{"compound": "Au8Ag3Al2(010) slab", "space_group": "Cmmm, no. 65", "system": "22.4 Å film", "method": "r2SCAN+SOC", "work function Φ [eV]": 4.3}